Relaxed structures from a DFT study of these cases:
- a Ga dangling bond (backed by three N) with added H near the interface of SiO2 on GaN(1-100)
- a Ga dangling bond (backed by three N) near the interface of SiO2 on GaN(1-100)

They can include metastable forms and reference structures, such as a clean host or a free molecule. Learned potentials proposed many of the starting structures, and made any amorphous part.

A periodic cell (Ga80H4N80O70Si35, charge +1, net moment 1 μB), relaxed in r2SCAN:
269
Lattice="12.7344 0 0 0 10.3688 0 -0.7418 0.9081 25.2844" pbc="T T T"
N 10.89 4.712 0.404
Ga 10.907 2.731 0.583
N 4.601 4.867 0.589
Ga 10.947 7.951 0.646
Ga 1.385 8.056 0.607
N 10.855 9.898 0.64
N 1.466 10.043 0.598
Ga 1.401 2.802 0.675
N 7.696 4.627 0.666
N 1.4 4.758 0.659
Ga 4.596 2.885 0.788
Ga 7.727 8.037 0.753
Ga 4.537 8.097 0.844
N 4.624 10.036 0.825
Ga 7.733 2.697 0.935
N 7.697 9.99 0.884
Ga 12.524 0.247 1.499
Ga 9.349 5.369 1.546
Ga 12.487 5.43 1.477
N 12.51 2.198 1.563
Ga 2.959 5.489 1.6
N 9.343 7.32 1.607
N 12.549 7.382 1.587
Ga 9.358 0.221 1.721
Ga 2.981 0.3 1.694
N 9.402 2.167 1.716
N 2.986 2.254 1.671
Ga 6.164 5.431 1.687
N 2.919 7.428 1.665
N 6.137 7.371 1.711
Ga 6.145 0.28 1.841
N 6.116 2.222 1.822
N 12.505 4.79 3.342
Ga 12.511 2.828 3.413
N 2.976 4.817 3.423
N 9.344 4.781 3.404
Ga 12.531 8.015 3.428
N 12.527 9.978 3.369
Ga 9.372 2.826 3.522
Ga 2.967 2.861 3.503
N 6.152 4.801 3.496
Ga 2.937 8.033 3.509
Ga 9.352 7.982 3.476
N 9.35 9.936 3.515
N 2.966 9.989 3.492
Ga 6.15 2.851 3.613
Ga 6.152 8.012 3.56
N 6.15 9.958 3.606
Ga 1.351 5.433 4.343
Ga 10.947 5.422 4.348
Ga 10.964 0.228 4.384
Ga 1.351 0.254 4.375
N 1.358 2.211 4.37
N 7.777 2.192 4.442
N 10.961 2.185 4.403
Ga 4.543 5.448 4.413
Ga 7.772 5.427 4.4
N 1.354 7.384 4.408
N 4.532 7.393 4.43
N 7.765 7.371 4.419
N 10.955 7.372 4.381
Ga 7.773 0.235 4.46
Ga 4.536 0.254 4.465
N 4.537 2.207 4.452
Ga 1.361 2.837 6.22
Ga 10.941 2.831 6.239
N 1.364 4.793 6.185
N 4.557 4.797 6.237
N 7.762 4.787 6.229
N 10.935 4.787 6.191
Ga 10.955 8.011 6.239
N 1.367 9.975 6.208
N 10.95 9.964 6.218
Ga 4.551 2.843 6.279
Ga 7.767 2.833 6.277
Ga 1.369 8.02 6.255
Ga 4.541 8.021 6.282
Ga 7.759 8.012 6.271
N 4.544 9.97 6.272
N 7.759 9.963 6.274
N 2.948 2.196 7.142
Ga 2.948 5.433 7.144
Ga 12.517 5.426 7.149
N 6.162 2.196 7.16
N 9.357 2.192 7.179
N 12.519 2.192 7.151
Ga 6.164 5.428 7.158
Ga 9.358 5.421 7.159
N -0.201 7.378 7.2
N 2.948 7.385 7.203
N 6.147 7.378 7.166
N 9.366 7.372 7.156
Ga -0.208 10.605 7.162
Ga 2.945 10.611 7.168
Ga 6.15 10.608 7.168
Ga 9.364 10.605 7.163
Ga -0.225 2.833 8.985
Ga 2.957 2.835 8.972
Ga 6.165 2.838 8.997
Ga 9.343 2.832 9.026
N -0.222 4.79 8.986
N 2.951 4.792 8.97
N 6.169 4.791 8.99
N 9.353 4.782 8.994
Ga 6.141 8.014 9.014
Ga 9.371 8.014 8.994
N -0.207 9.962 8.989
N 2.953 9.968 8.991
N 6.144 9.964 8.984
N 9.353 9.969 8.989
Ga -0.181 8.014 9.062
Ga 2.952 8.023 9.066
N 1.367 2.174 9.86
N 4.563 2.182 9.863
N 10.933 2.197 9.941
Ga 4.556 5.438 9.879
Ga 7.768 5.404 9.939
Ga 1.367 5.452 9.913
N 7.764 7.356 9.86
Ga 1.376 10.578 9.943
Ga 4.548 10.591 9.913
Ga 7.737 10.621 9.88
Ga 10.945 10.606 9.916
N 7.74 2.208 9.95
Ga 10.929 5.409 9.955
N 4.548 7.388 9.98
N 10.952 7.363 9.952
N 1.397 7.396 10.081
Ga 1.375 2.865 11.642
Ga 7.772 8.03 11.649
Ga 4.55 2.842 11.666
N 1.358 4.828 11.72
N 4.559 4.799 11.679
N 10.947 9.949 11.728
N 4.529 9.955 11.729
N 7.721 9.975 11.675
Ga 7.713 2.83 11.817
Ga 10.94 2.845 11.784
N 7.785 4.772 11.795
N 10.906 4.792 11.803
Ga 10.957 8.001 11.779
N 1.383 9.929 11.763
Ga 4.572 8.021 11.851
Ga 1.409 8.01 12.025
N 2.95 2.223 12.522
N -0.165 2.142 12.617
N 9.336 2.144 12.645
N 6.248 7.33 12.612
Ga 9.324 10.579 12.599
N 6.089 2.136 12.719
Ga 2.982 5.409 12.658
Ga 6.145 5.374 12.655
N 9.32 7.417 12.652
Ga -0.205 10.542 12.701
Ga 6.133 10.541 12.67
Ga 2.958 10.611 12.725
Ga -0.216 5.365 12.757
Ga 9.341 5.436 12.811
N -0.245 7.318 12.915
N 3.098 7.365 13.112
H 9.363 2.419 13.63
Si 0.037 2.757 14.249
Si 2.896 2.86 14.167
O 2.887 4.447 14.162
O 5.993 4.405 14.184
O 6.092 9.532 14.193
O 9.16 9.771 14.196
H 2.881 10.274 14.2
Si 5.759 2.833 14.326
O -0.191 4.339 14.26
Si 6.371 7.96 14.261
Si 9.216 8.175 14.262
O -0.229 9.612 14.277
Si 12.148 8.072 14.523
O 9.46 5.027 14.586
O 1.509 2.295 14.786
O 4.276 2.348 14.823
Si 3.631 7.476 14.893
O 7.828 7.592 14.896
O 10.602 7.746 14.949
O 5.208 7.07 14.951
O 11.649 1.923 15.062
O 6.686 2.145 15.422
O 3.689 8.916 15.686
O 0.162 7.382 15.77
O 2.846 6.451 15.86
Si 9.356 4.716 16.16
O 7.896 4.142 16.522
Si 11.373 2.309 16.602
O 10.377 3.546 16.61
Si 7.276 2.699 16.814
O 8.258 1.48 17.142
O 9.617 5.889 17.243
O 0.044 2.755 17.257
Si 3.901 9.175 17.288
O 10.796 1.054 17.439
Si 0.095 7.603 17.387
Si 2.783 6.431 17.491
O 0.396 9.185 17.573
O 2.803 10.311 17.654
O 1.244 6.609 17.958
O 3.63 7.726 17.981
O 5.293 9.642 18.006
O 6.291 2.941 18.058
Si 9.366 1.078 18.201
O 3.421 5.113 18.177
O 11.479 7.31 18.21
Si 1.436 10.017 18.472
Si 10.118 6.544 18.624
Si 0.428 2.537 18.808
O 9.044 10.014 18.795
O 0.824 1.001 19.06
O 1.62 3.515 19.162
O 8.931 7.499 19.16
O 4.125 2.779 19.342
Si 3.106 4.021 19.338
O 9.388 2.221 19.354
Si 5.713 2.555 19.501
Si 5.635 9.853 19.602
O 11.928 2.952 19.742
O 1.817 9.042 19.682
Si 8.56 8.902 19.841
O 6.038 1.027 19.865
O 10.429 5.591 19.93
O 6.946 8.992 20.059
Si 10.594 2.384 20.424
O 4.32 9.544 20.528
O 6.332 3.455 20.719
O 3.213 4.645 20.824
Si 2.907 8.782 20.816
O 3.266 7.222 20.87
O 10.924 0.902 20.95
O 8.174 5.312 21.208
O 5.519 5.913 21.175
O 9.428 9.099 21.218
Si 9.783 5.064 21.323
O 10.1 3.484 21.498
Si 6.673 4.815 21.504
Si 3.918 5.914 21.469
O 12.066 8.967 21.789
Si 10.727 9.904 21.785
O 2.081 9.131 22.155
O 10.366 5.76 22.709
Si 0.596 9.276 22.791
O 3.593 5.833 23.081
O 0.322 10.861 23.118
O 6.587 4.725 23.154
O 10.536 10.428 23.302
O 2.635 0.902 23.84
O 8.207 11.001 23.828
O 8.284 6.636 23.916
O 5.434 11.077 23.879
O 5.714 6.963 24.039
Si 9.908 6.476 24.092
Si 6.966 5.823 24.241
O 0.585 8.414 24.161
Si 9.747 1.031 24.276
Si 1.097 1.293 24.254
H 6.037 7.897 24.294
O 10.062 2.603 24.354
O 0.788 2.858 24.356
Si 4.006 6.665 24.365
O 10.45 7.941 24.361
Si 6.867 1.185 24.525
Si 4.034 1.314 24.492
O 4.099 2.91 24.529
O 3.583 8.179 24.502
O 6.985 2.759 24.637
H 0.678 6.015 24.98

A periodic cell (Ga80H4N80O70Si35, charge +2), relaxed in r2SCAN:
269
Lattice="12.7344 0 0 0 10.3688 0 -0.7418 0.9081 25.2844" pbc="T T T"
Ga 6.891 8.144 0.211
N 10.899 4.664 0.409
Ga 10.899 2.683 0.559
N 1.395 4.741 0.642
N 4.619 4.912 0.555
Ga 11.024 7.935 0.623
Ga 1.338 8.043 0.597
N 10.825 9.861 0.603
N 1.442 10.032 0.592
Ga 1.38 2.793 0.656
Ga 4.589 2.907 0.721
N 7.72 4.666 0.686
N 7.62 9.874 0.708
Ga 7.724 2.727 0.85
N 4.588 10.037 0.818
Ga 4.325 8.127 0.935
H 8.676 7.614 1.228
Ga 12.504 0.23 1.501
Ga 12.494 5.402 1.484
N 12.496 2.174 1.554
N 2.988 2.271 1.638
Ga 9.389 5.276 1.57
Ga 2.951 5.455 1.587
N 12.556 7.356 1.612
Ga 9.319 0.133 1.667
Ga 2.939 0.328 1.695
N 9.35 2.095 1.658
Ga 6.159 5.411 1.689
N 9.504 7.23 1.671
N 2.813 7.388 1.711
N 6.039 7.374 1.682
Ga 6.117 0.299 1.807
N 6.121 2.229 1.763
N 12.507 4.767 3.342
Ga 12.504 2.806 3.41
N 9.352 4.728 3.413
N 2.977 4.807 3.414
Ga 12.531 7.994 3.448
N 12.515 9.955 3.36
Ga 9.356 2.77 3.492
Ga 2.965 2.855 3.491
N 6.15 4.794 3.486
Ga 2.909 8.022 3.549
Ga 6.16 8.024 3.545
Ga 9.368 7.962 3.526
N 9.325 9.906 3.474
N 2.956 9.98 3.476
Ga 6.148 2.838 3.582
N 6.15 9.962 3.557
Ga 1.341 0.241 4.378
Ga 10.952 0.206 4.371
N 1.357 2.195 4.354
N 4.539 2.197 4.424
N 7.762 2.172 4.421
N 10.947 2.157 4.38
Ga 1.35 5.413 4.35
Ga 4.54 5.439 4.411
Ga 7.774 5.397 4.398
Ga 10.951 5.387 4.362
N 7.757 7.348 4.393
N 10.96 7.341 4.396
N 1.342 7.364 4.433
N 4.54 7.389 4.404
Ga 4.53 0.247 4.452
Ga 7.762 0.222 4.45
Ga 1.36 2.819 6.219
Ga 10.932 2.806 6.232
N 1.364 4.773 6.182
N 4.556 4.783 6.224
N 7.759 4.769 6.219
N 10.935 4.762 6.194
N 10.94 9.943 6.199
N 1.363 9.959 6.201
N 4.544 9.956 6.249
Ga 4.551 2.829 6.268
Ga 7.762 2.815 6.269
Ga 1.363 8.004 6.278
Ga 4.542 8.007 6.279
Ga 7.754 7.991 6.271
Ga 10.956 7.989 6.257
N 7.752 9.942 6.251
N 2.95 2.181 7.131
N 6.158 2.18 7.148
N 12.513 2.172 7.137
Ga 2.949 5.416 7.147
N 9.359 7.352 7.148
N 9.349 2.172 7.167
Ga 6.161 5.41 7.158
Ga 9.355 5.399 7.162
Ga 12.517 5.405 7.156
N -0.204 7.358 7.208
N 2.953 7.369 7.196
N 6.144 7.361 7.157
Ga 2.945 10.596 7.165
Ga 6.146 10.593 7.164
Ga 9.357 10.586 7.158
Ga 12.52 10.588 7.158
Ga -0.228 2.815 8.982
Ga 2.959 2.818 8.973
Ga 6.163 2.822 8.997
Ga 9.339 2.813 9.026
N -0.222 4.771 8.984
N 2.953 4.776 8.965
N 6.167 4.775 8.984
N 9.35 4.763 8.99
Ga 6.139 7.998 9.016
Ga 9.367 7.996 8.997
N -0.21 9.946 8.979
N 6.141 9.947 8.972
N 2.954 9.953 8.981
N 9.349 9.951 8.977
Ga -0.182 7.998 9.073
Ga 2.954 8.008 9.071
N 1.366 2.158 9.853
N 4.565 2.167 9.865
N 7.737 2.192 9.948
N 10.93 2.18 9.933
Ga 1.368 5.436 9.915
Ga 4.556 5.421 9.884
Ga 7.766 5.385 9.943
N 7.761 7.338 9.856
N 10.949 7.347 9.949
Ga 1.375 10.563 9.938
Ga 4.548 10.576 9.915
Ga 7.734 10.606 9.878
Ga 10.942 10.59 9.912
Ga 10.928 5.393 9.955
N 4.548 7.372 9.979
N 1.399 7.382 10.078
Ga 1.373 2.852 11.64
Ga 7.771 8.015 11.65
Ga 4.556 2.826 11.677
N 1.36 4.815 11.717
N 4.561 4.783 11.681
N 4.529 9.942 11.728
N 10.946 9.935 11.72
N 7.719 9.96 11.669
Ga 7.71 2.815 11.826
Ga 10.939 2.831 11.782
N 7.785 4.756 11.795
N 10.907 4.778 11.798
Ga 10.957 7.987 11.781
N 1.382 9.916 11.755
Ga 4.573 8.008 11.859
Ga 1.413 7.999 12.033
N 2.946 2.212 12.518
N -0.169 2.131 12.617
N 9.338 2.128 12.642
N 6.249 7.314 12.612
N 9.32 7.405 12.648
Ga 9.323 10.564 12.595
N 6.095 2.12 12.744
Ga 2.982 5.398 12.663
Ga 6.146 5.359 12.661
Ga -0.205 10.532 12.695
Ga 6.133 10.529 12.675
Ga 2.956 10.601 12.724
Ga -0.215 5.356 12.754
Ga 9.342 5.426 12.808
N -0.243 7.309 12.915
N 3.098 7.354 13.117
H 9.368 2.401 13.628
Si 0.036 2.751 14.25
Si 2.889 2.851 14.166
O 2.883 4.439 14.166
O 5.992 4.393 14.19
O 6.098 9.518 14.193
O 9.158 9.757 14.19
H 2.868 10.257 14.196
O -0.186 4.333 14.254
Si 6.375 7.945 14.263
Si 9.217 8.162 14.261
O -0.231 9.607 14.271
Si 5.752 2.824 14.356
Si 12.149 8.067 14.525
O 9.481 5.029 14.581
O 1.505 2.282 14.783
O 4.263 2.331 14.821
Si 3.638 7.474 14.906
O 7.832 7.575 14.895
O 10.605 7.736 14.945
O 5.211 7.057 14.952
O 11.658 1.935 15.087
O 6.629 2.163 15.509
O 3.709 8.924 15.681
O 0.165 7.393 15.78
O 2.857 6.46 15.889
Si 9.366 4.734 16.157
O 7.901 4.168 16.505
Si 11.399 2.35 16.624
O 10.386 3.572 16.627
Si 7.287 2.738 16.861
O 8.284 1.52 17.149
O 9.624 5.91 17.238
O 0.065 2.826 17.276
Si 3.907 9.216 17.278
Si 0.093 7.632 17.395
O 10.831 1.094 17.468
Si 2.79 6.471 17.521
O 0.383 9.218 17.57
O 2.794 10.345 17.619
O 1.251 6.656 17.981
O 3.641 7.774 17.99
O 5.286 9.713 18.012
Si 9.389 1.095 18.202
O 6.389 3.016 18.17
O 3.424 5.169 18.241
O 11.479 7.333 18.221
Si 1.432 10.06 18.445
Si 10.12 6.558 18.621
Si 0.451 2.586 18.824
O 9.069 10.015 18.765
O 0.833 1.043 19.045
O 1.646 3.542 19.238
O 8.916 7.499 19.153
O 9.397 2.209 19.385
O 4.17 2.851 19.394
Si 3.127 4.074 19.403
Si 5.754 2.616 19.584
Si 5.64 9.908 19.604
O 1.818 9.103 19.67
O 11.94 2.974 19.76
Si 8.561 8.915 19.81
O 6.05 1.073 19.92
O 10.432 5.607 19.936
O 6.951 9.035 20.044
Si 10.614 2.388 20.436
O 4.329 9.591 20.538
O 3.266 7.265 20.818
Si 2.912 8.827 20.789
O 6.333 3.49 20.856
O 3.257 4.701 20.897
O 10.955 0.913 20.985
O 5.574 5.999 21.091
O 9.437 9.102 21.188
Si 9.8 5.067 21.326
O 8.198 5.341 21.253
Si 3.986 6.008 21.441
O 10.111 3.49 21.509
Si 6.684 4.905 21.544
O 12.076 8.941 21.776
Si 10.741 9.886 21.758
O 2.091 9.142 22.145
O 10.363 5.743 22.735
Si 0.605 9.261 22.774
O 3.805 6.028 23.076
O 0.285 10.84 23.115
O 6.554 4.989 23.21
O 10.514 10.35 23.298
O 8.19 11.022 23.732
O 2.594 0.882 23.826
O 5.397 10.98 23.858
O 8.348 6.813 24.013
Si 9.954 6.471 24.113
Si 9.741 0.998 24.229
Si 1.056 1.279 24.242
O 0.629 8.408 24.155
O 10.058 2.565 24.324
O 0.765 2.845 24.342
Si 6.973 6.075 24.298
O 5.84 7.323 24.34
Si 6.849 1.222 24.399
Si 4.142 6.832 24.392
O 10.608 7.888 24.389
Si 3.987 1.282 24.469
O 6.923 2.785 24.539
O 4.111 2.87 24.492
O 3.595 8.319 24.54
H 0.671 6.006 24.966

A periodic cell (Ga80H4N80O70Si35), relaxed in r2SCAN:
269
Lattice="12.7344 0 0 0 10.3688 0 -0.7418 0.9081 25.2844" pbc="T T T"
N 10.906 4.688 0.405
Ga 10.915 2.718 0.595
N 4.563 4.85 0.626
Ga 11.004 7.951 0.626
Ga 1.399 8.054 0.604
N 10.846 9.888 0.634
N 1.462 10.043 0.594
Ga 1.405 2.799 0.69
N 7.72 4.625 0.707
N 1.399 4.749 0.669
Ga 4.589 2.903 0.816
Ga 4.509 8.067 0.83
N 4.611 10.03 0.808
N 7.676 10.08 0.836
Ga 7.73 2.71 0.979
H 8.684 7.568 1.255
Ga 12.518 0.242 1.496
Ga 12.492 5.422 1.471
N 12.517 2.188 1.581
Ga 9.368 5.283 1.559
Ga 2.967 5.484 1.602
N 12.574 7.375 1.591
Ga 9.311 0.186 1.698
Ga 2.985 0.294 1.691
N 2.978 2.241 1.69
N 9.415 2.152 1.728
Ga 6.168 5.468 1.652
N 9.531 7.228 1.718
N 2.895 7.423 1.679
N 6.119 7.383 1.651
Ga 6.155 0.268 1.815
N 6.1 2.22 1.836
N 12.511 4.786 3.349
Ga 12.516 2.822 3.419
N 2.976 4.814 3.439
N 9.359 4.752 3.435
Ga 12.545 8.006 3.429
N 12.532 9.968 3.371
Ga 9.38 2.801 3.53
Ga 2.97 2.858 3.51
N 6.159 4.807 3.491
Ga 2.95 8.027 3.509
Ga 6.172 8.005 3.467
Ga 9.377 7.978 3.525
N 9.352 9.924 3.515
N 2.969 9.985 3.495
Ga 6.149 2.859 3.608
N 6.152 9.954 3.593
Ga 1.359 5.43 4.344
Ga 4.548 0.248 4.45
Ga 7.766 0.224 4.445
Ga 10.967 0.22 4.375
Ga 1.357 0.25 4.371
N 1.36 2.206 4.384
N 7.775 2.182 4.447
N 10.972 2.173 4.418
Ga 7.772 5.419 4.388
Ga 10.955 5.412 4.356
Ga 4.558 5.454 4.399
N 1.364 7.38 4.42
N 4.553 7.397 4.421
N 7.768 7.365 4.409
N 10.982 7.363 4.411
N 4.539 2.203 4.46
Ga 1.365 2.835 6.222
Ga 10.945 2.825 6.242
N 1.367 4.791 6.194
N 4.562 4.797 6.237
N 7.766 4.784 6.231
N 10.943 4.781 6.206
Ga 10.968 8.007 6.25
N 1.37 9.973 6.212
N 10.954 9.96 6.221
Ga 4.555 2.843 6.274
Ga 7.77 2.83 6.269
Ga 1.377 8.018 6.255
Ga 4.553 8.02 6.26
Ga 7.757 8.007 6.252
N 4.549 9.97 6.269
N 7.761 9.958 6.27
N 2.953 2.195 7.147
Ga 2.956 5.434 7.137
Ga 6.168 5.427 7.149
N -0.211 2.189 7.16
N 6.165 2.195 7.164
N 9.359 2.189 7.183
Ga -0.211 5.424 7.152
Ga 9.36 5.419 7.153
N -0.19 7.376 7.214
N 2.959 7.386 7.202
N 6.152 7.377 7.167
N 9.367 7.371 7.154
Ga -0.203 10.604 7.158
Ga 2.952 10.61 7.16
Ga 6.153 10.607 7.159
Ga 9.364 10.601 7.154
Ga -0.222 2.833 8.985
Ga 2.961 2.836 8.968
Ga 6.168 2.839 8.991
Ga 9.345 2.832 9.021
N -0.218 4.79 8.994
N 2.955 4.794 8.971
N 6.172 4.792 8.991
N 9.355 4.782 8.996
Ga 6.145 8.015 9.004
Ga 9.371 8.014 8.986
N -0.203 9.963 8.991
N 2.957 9.969 8.99
N 6.147 9.965 8.982
N 9.355 9.969 8.988
Ga -0.175 8.015 9.064
Ga 2.959 8.024 9.057
N 1.371 2.175 9.862
N 4.566 2.184 9.863
N 10.934 2.198 9.943
Ga 4.559 5.44 9.874
Ga 7.77 5.405 9.933
Ga 1.372 5.454 9.911
N 7.766 7.357 9.86
Ga 1.381 10.58 9.937
Ga 4.551 10.592 9.906
Ga 7.74 10.622 9.873
Ga 10.947 10.607 9.909
N 7.743 2.209 9.951
Ga 10.931 5.411 9.951
N 4.552 7.39 9.981
N 10.954 7.365 9.951
N 1.405 7.398 10.084
Ga 1.378 2.869 11.639
Ga 7.774 8.033 11.644
Ga 4.551 2.845 11.66
N 1.361 4.831 11.721
N 4.561 4.803 11.678
N 4.531 9.958 11.727
N 7.723 9.978 11.673
N 10.948 9.952 11.726
Ga 7.714 2.833 11.811
Ga 10.941 2.847 11.78
N 7.786 4.775 11.794
N 10.907 4.794 11.804
Ga 4.574 8.024 11.846
Ga 10.957 8.003 11.773
N 1.386 9.932 11.761
Ga 1.413 8.012 12.018
N 2.951 2.227 12.521
N -0.162 2.146 12.614
N 9.337 2.147 12.645
Ga 6.147 5.378 12.65
N 6.251 7.333 12.612
Ga 9.325 10.582 12.595
N 6.088 2.14 12.714
Ga 2.984 5.413 12.656
N 9.321 7.42 12.651
Ga -0.203 10.545 12.694
Ga 6.134 10.545 12.664
Ga 2.961 10.614 12.721
Ga -0.215 5.367 12.753
Ga 9.341 5.438 12.807
N -0.243 7.321 12.908
N 3.101 7.368 13.112
H 9.363 2.422 13.63
Si 0.037 2.759 14.247
Si 2.896 2.863 14.165
O 5.991 4.409 14.181
O 2.886 4.45 14.16
O 6.095 9.538 14.19
O 9.165 9.773 14.193
H 2.885 10.281 14.197
Si 5.759 2.836 14.319
O -0.193 4.34 14.258
Si 6.373 7.965 14.258
Si 9.219 8.178 14.258
O -0.228 9.615 14.271
Si 12.15 8.074 14.514
O 9.453 5.027 14.583
O 1.509 2.3 14.786
O 4.277 2.353 14.821
Si 3.632 7.481 14.893
O 7.83 7.598 14.895
O 10.606 7.748 14.944
O 5.211 7.079 14.952
O 11.651 1.919 15.055
O 6.687 2.143 15.409
O 3.684 8.92 15.686
O 0.171 7.382 15.755
O 2.851 6.451 15.858
Si 9.35 4.71 16.156
O 7.89 4.136 16.517
Si 11.364 2.297 16.596
O 10.369 3.536 16.595
Si 7.267 2.692 16.808
O 8.25 1.473 17.128
O 9.613 5.881 17.236
O 0.027 2.739 17.263
Si 3.895 9.179 17.29
O 10.781 1.037 17.419
Si 0.096 7.604 17.372
Si 2.783 6.429 17.491
O 0.399 9.184 17.557
O 2.795 10.315 17.656
O 1.24 6.607 17.946
O 6.273 2.927 18.041
O 3.628 7.726 17.977
O 5.287 9.649 18.002
Si 9.357 1.08 18.192
O 3.413 5.11 18.174
O 11.473 7.317 18.178
Si 1.43 10.009 18.475
Si 10.116 6.552 18.611
Si 0.416 2.523 18.815
O 9.028 10.028 18.805
O 0.802 0.984 19.066
O 1.622 3.491 19.136
O 8.927 7.516 19.125
O 9.39 2.244 19.32
Si 3.095 4.026 19.346
O 4.129 2.796 19.36
Si 5.718 2.565 19.504
Si 5.623 9.858 19.603
O 1.813 9.023 19.671
O 11.924 2.944 19.758
Si 8.546 8.902 19.837
O 6.032 1.031 19.861
O 10.443 5.616 19.92
O 6.933 8.989 20.048
Si 10.568 2.401 20.424
O 4.303 9.552 20.516
O 6.362 3.467 20.694
O 3.149 4.657 20.823
Si 2.896 8.779 20.822
O 3.257 7.225 20.881
O 10.865 0.92 20.968
O 8.155 5.371 21.103
O 5.465 5.88 21.196
O 9.417 9.085 21.21
Si 9.75 5.098 21.3
O 10.055 3.512 21.472
Si 6.678 4.837 21.492
Si 3.867 5.903 21.514
O 12.056 8.994 21.769
Si 10.702 9.907 21.79
O 2.059 9.162 22.142
O 10.323 5.771 22.694
Si 0.578 9.301 22.786
O 6.705 4.721 23.111
O 3.471 5.82 23.094
O 0.303 10.887 23.113
O 10.508 10.397 23.313
O 2.626 0.922 23.824
O 8.208 11.15 23.785
O 5.442 11.182 23.861
O 8.264 6.633 23.964
Si 9.874 6.462 24.099
O 5.624 6.8 24.127
O 0.549 8.441 24.151
Si 9.753 1.049 24.273
Si 1.09 1.305 24.254
Si 6.906 5.838 24.251
O 10.149 2.601 24.357
O 0.781 2.867 24.364
Si 4.021 6.628 24.369
O 10.458 7.915 24.359
Si 4.018 1.346 24.494
Si 6.876 1.318 24.526
O 4.057 2.94 24.545
O 3.498 8.127 24.512
O 6.987 2.888 24.628
H 0.69 5.995 24.987
Ga 6.562 8.972 25.133
